In-Ga-O in the amorphous phase (In:Ga at. ratio 1:1), Ga atom (bonded to 4 O; 3.04 Å from the defect) at an O vacancy (charge 0; the missing O was bonded to 3 In and 1 Ga; nearest metals In at 1.7 Å, Ga at 1.8 Å, In at 2.2 Å, In at 2.6 Å and Ga at 3.0 Å) by LAK on r2SCAN geometries (remark: such values missed their lab check; a learned potential made the glass; the sign means little, as η is near 1) → ⁷¹Ga quadrupolar coupling constant C_Q -25.2 MHz
the aqueous cleavage of the Ge-Si bond of Ge(SiH3)(OH)2-SiH3 (a cluster model of SiGe) by OH⁻, no further explicit waters, etchant at 1 mol/L, associative path by DLPNO-CCSD(T)/CBS//B3LYP-D4 plus ωB97M-V/SMD solvation (remark: this method missed its lab check; with so few waters the separated reactants lie too high, so the etchant seems too reactive) → product-complex free energy at 25 °C, referenced to the free reactants -52.0 kJ mol⁻¹
an adlayer of RuCp on Ru(10-15), 1.35 nm² cell by rev-vdW-DF2 (remark: a lone adsorbate has a lower form) → surface work function at 0.7 adsorbates/nm² 4.36 eV, layer-averaged Bader charge of the adsorbates at a surface density of 0.7 nm⁻² 0.09 e
gas-phase reaction MoO2(acac)2 + cyclo[NHSiH2NHSiH2] → MoO(cyclo[NSiH2NHSiH2])(acac)2(OH), second reactant: a molecular model of a silazane ring of two Si; surface modeled: silicon nitride; acac: acetylacetonate by PW6B95-D3(BJ)//ωB97X-D3(BJ) (ωB97X-V for some structures) (remark: not checked against measurements; a structure keeps a stray imaginary mode) → enthalpy of reaction at 298 K 14.4 kJ mol⁻¹
F diffusion along the coherent interface of W(001) with TiN(001), matched at 1:1 surface cells, rotated by 0°, TiN strained by 5.9% and 5.9% by DFT-r2SCAN (remark: this method missed its lab check; an idealized interface; metastable, as the host can rebuild around the defect) → energy of interstitial F above the most favourable F configuration there 0.00 eV
reaction Si2H6* → 2 SiH3* on Ru/Si-terminated CsCl-type RuSi(110) precovered with 6.2 CO per nm², 0.97 nm² cell by rev-vdW-DF2 → Si–Si distance at the transition state (breaking bond) 3.11 Å, magnitude of the TS imaginary frequency with the slab atoms held fixed 57 cm⁻¹, net adsorbate charge at the transition state from Bader analysis 0.27 e, change in forward activation energy on including zero-point energy -0.01 eV
interstitially incorporated W in amorphous LaAlO3, charge +4, mean over cells by DD-PBE0 on r2SCAN geometries (remark: not checked against measurements; a learned potential made the glass; a lower path may be missing) → barrier for 10 Å migration out of its deepest site 3.61 eV
N diffusion along the Σ3 (110) twist grain boundary in bcc Mo by DFT-PBEsol (remark: the same calculation in r2SCAN missed its lab check) → segregation energy referenced to the solute's lowest-energy site in bulk Mo (negative values favor segregation) -1.35 eV